Simulation summary

Q: What does r²SCAN+rVV10 give for a surface Al atom (bonded to 6 Al, and to O of the adsorbate; 0.3 Å above the adsorbate-free surface's top heavy atom) beside the adsorbed product of the step Cu(acac)2 → Cu(acac)* + acac* on pristine Al(111) (coverage 0.91 per nm²) (remark: the product may have lower forms)?
A: The minimum bond distance r$_{min}$(Al–Al) is 2.83 angstrom, the longest Al–Al bond is 2.88 angstrom and the r(Al_surf–O_ads) is 1.86 angstrom.